{"compound": "sinoite (disilicon dinitride oxide)", "system": "uniaxial strain ε = +1% along [001]", "method": "DFT-PBEsol", "static ε_r": 6.2, "measured": "unstrained Si2N2O (Cmc21): static permittivity = 4.8 (ceramic, at 10 GHz)"}
{"compound": "Sc2PCl2I", "system": "sheet, -1.5% biaxial strain in its plane", "method": "GLLB-SC", "theoretical band gap [eV]": 1.69}
{"compound": "BiNbSe4", "space_group": "P-4m2", "method": "DFT-PBEsol", "remark": "doubtful", "near-Fermi-level density of states (DOS, window half-width ≈ 0.2 eV) [states/eV per atom]": 0.345}
{"compound": "Sr4ScNbSe8", "space_group": "C2/m", "method": "revTPSS", "remark": "doubtful: it includes the strain energy of another functional's geometry", "ΔH_f [eV/atom]": -1.60}